r2SCAN+rVV10 predicts that the reaction CH3* + H* → CH4(g) (recombinative desorption) at the two atoms of one dimer (Si-CH3 and Si-H) on otherwise H-covered 3C-SiC(001)-2×1 (1.52 nm² slab cell) (remark: other bonds change too) has a transition-state interatomic distance of the C–H bond made in the reaction of 1.35 angstrom, a d(Si–C) at the TS (bond cleaved) of 2.11 angstrom, a d(Si–H) at the TS (bond cleaved) of 2.04 angstrom and a νi(TS), lower bound of 1133 cm-1.

PBE0-D3(BJ)//ωB97X-D3(BJ) gives the gas-phase ion-pair formation e⁻ + SeMe(OSiMe3) → Se(OSiMe3)⁻ + CH3⁺ + e⁻ (remark: not checked against measurements) a thermodynamic threshold energy at 0 K of 10.60 eV.

RPBE//r2SCAN+rVV10 predicts that the reaction N-H* + Sn(NMe2)4 → N-Sn(NMe2)3* + HNMe2 (first ligand exchange) on NH2/H-terminated Si(100)-(2×1) (one of each per dimer, all NH2 on the same side of the dimer row) (periodic cell with a 1.18 nm² cross section) (remark: not checked against measurements) has a reactant adsorption energy (negative if bound) of 0.73 eV, a ΔE from infinitely separated reactants to infinitely separated products of 0.16 eV, a reaction energy from separated reactants to separated products at the most favorable site found of 0.08 eV, a ΔE_rxn from separated reactants to products still adsorbed on the surface of 1.08 eV and an energy of desorption of the volatile reaction product of -0.92 eV.

r2SCAN+rVV10 predicts that the band of the rock of CH3 bonded to Si (mixed with the antisymmetric Si-C stretch of CH3 bonded to Si; the 2nd highest in wavenumber of 3 such; 2 modes per cell) at the reacting site after the step SiMe3(NMe2) → SiMe3* + NMe2* on Ru(0001) covered by a quarter monolayer of hcp-hollow O in a (2×2) structure (lateral cell size 1.0 nm²) (remark: not checked against measurements; the product may have lower forms) has an IR band intensity per simulation cell (electric field along the surface normal) of 0.3 km/mol.

PBEsol (partly with r2SCAN force constants) + T-matrix gives Sr replacing Zn in ZnInGaO4 in R3m (ordered approximant, zero net defect charge) (remark: not checked against measurements; the real, disordered material conducts heat much less well) a f_res,min from the phonon scattering phase shifts, sharp or broad resonance of 2.1 THz.

r²SCAN gives interstitial O at the Ga core of the 90° Shockley partial in GaAs in F-43m (Burgers vector 1/6⟨112⟩, line along ⟨110⟩, glide plane (111), core structure: glide set, with the double-period reconstruction, one defect per 16.0 Å of line) a nearest-neighbor distance of O at the dislocation core, charge state +2 of 1.85 angstrom, a Löwdin atomic charge of O at the dislocation core (defect charge state +2) of -0.71 e, a distance of the lowest-energy site from the dislocation core centre, charge state +2 of 1.5 angstrom and an excess Voronoi volume, in the undecorated dislocation core, of the lowest-energy site for defect charge +2 of 1.1 %.

LAK on r2SCAN geometries predicts that an H on metal at an O vacancy holding two H (charge 0) in amorphous In-Ga-Zn oxide (In:Ga:Zn = 1:2:1) (remark: such values missed their lab check, which had only other elements; a learned potential made the glass; some sites include a lasting rearrangement of the glass) has a mean ²H abs(C_Q), 3 sites bonded to 1 In and 1 Zn of 0.071 MHz.

PBEsol on HSE06 geometries gives a complex of Nb replacing Hf and the H interstitial in baddeleyite-type HfO2 (charge +1, spin 1/2, about C1 symmetry, nucleus: H with 1 O at 0.98 Å and 1 Nb at 2.33 Å, part of the defect, 2.33 Å from the atom with the most spin) an isotropic ¹H HFCC a_iso of 17.0 MHz, a ¹H anisotropic hyperfine constant b (A∥ = a + 2b) of 5.02 MHz and an integrated spin magnetization in the atom's Voronoi volume of 0.020 electrons.